Computed values

Q: What does r2SCAN ΔSCF on r2SCAN+rVV10 geometries give for a surface Al atom (bonded to 3 O, and to F of the adsorbate; 0.5 Å above the adsorbate-free surface's top heavy atom) beside reacted HF (split into F (on Al) and H (on O)) on clean α-Al2O3(0001) surface (at a coverage of 0.73/nm²) (remark: its lab check passed, but had no case like this; other products may be lower)?
A: The Al 2p3/2 relative binding energy (substrate line set to zero) is -0.10 eV, the Al 2p3/2 BE shift from the substrate line (initial-state part only) is -0.82 eV and the final-state relaxation term in BE(Al 2p3/2) − BE(substrate Al 2p3/2) is 0.72 eV.